First-principles data

According to HSE06 on r²SCAN geometries, an O atom (bonded to 1 Ga and 3 Zn; 2.69 Å from the defect) at interstitial H (charge +1; as a hydroxyl; nearest metals Ga at 2.3 Å, Zn at 2.5 Å, Zn at 2.7 Å, In at 2.8 Å and In at 3.5 Å) in amorphous InGaZnO4 (cooled at 270 K/ps) (remark: such values missed their lab check; a learned potential made the glass; includes a lasting rearrangement of the glass) has a nuclear quadrupole coupling constant C_Q of ¹⁷O of -2.44 MHz. At the r2SCAN level, B$_{Si}$–O$_{i}$ in 4H-SiC (4H polytype, -1 charge state, Si site with 4 C neighbors at 1.89–1.90 Å) shows a mean Bader charge per atom for 2 C atoms lying 3.2 Å from the defect center of -2.71 e and a mean Bader charge per atom for 2 Si atoms lying 3.4 Å from the defect center of 2.73 e. According to PBEsol ΔSCF on r²SCAN+rVV10 geometries, a surface O atom (bonded to Si, and to Hf of the adsorbate; 0.3 Å below the adsorbate-free surface's top heavy atom) beside the adsorbed product of the step O-H* + Hf(NEt2)4 → O-Hf(NEt2)3* + HNEt2 on SiO$_{2}$(101) (α-cristobalite, single SiOH: 4.9 nm⁻²) (0.61 nm⁻² coverage) (remark: its lab check passed, but had no case like this; the product may have lower forms) has an O 1s core ionization energy (relative to the vacuum level of the surface with no adsorbate, calibrated using one experimental peak) of 536.28 eV and a ΔE$_{B}$(O 1s) relative to the substrate line of -1.66 eV. At the r²SCAN on r²SCAN+rVV10 geometries level, a surface Ru atom (bonded to H and 9 Ru; 1.2 Å below the adsorbate-free surface's top heavy atom) beside the adsorbed product of the step N2H4 → NHNH2* + H* (N2H4 dissociates at a bond to H) on 0.25 ML O(hcp)/Ru(0001)-(2×2) (0.99 nm⁻² coverage) (remark: the product may have lower forms) shows a Bader atomic charge q(Ru) in the electronic ground state of 0.04 e and a Bader atomic charge q(Ru) in the core-hole final state, hole charge counted of -0.25 e. According to r2SCAN, Mo on Nb's site in amorphous Ni60Nb40 (mean over sites) (remark: a learned potential made the glass) has a Bader charge on the Mo atom of 0.12 e, a Bader volume of Mo of 16.6 Å^3, a magnetic moment of the molybdenum atom, m(Mo) of 0.0 μ_B and a d$_{NN}$ of Mo of 2.62 Å. According to ωB97M-V//ωB97X-D3(BJ), gaseous Et2S (name: diethyl sulfide) has a cation relaxation energy (E$_{relaxed}$ − E$_{neutral}$ geometry) of -0.09 eV. According to r2SCAN, a regular Si-O bond near the interface of amorphous La2O3 on amorphous SiO2 (2.7 Å into the amorphous SiO2 from interface 1, total charge 0, reaction: Si-O + H2O → Si-OH + H-O) (remark: one path at one site in one model; not checked against measurements) has a reaction energy of -1.59 eV. According to r2SCAN, B located at the Σ7 (321)[-111] symmetrical tilt grain boundary in body-centred cubic W (preferred segregation site, areal solute density 1/0.94 nm⁻²) has a nearest W neighbour distance from the B solute of 2.15 Å, an atoms-in-molecules (AIM) charge of the B solute atom of -1.07 e and a boron solute atomic volume from Voronoi analysis of 12.1 Å^3.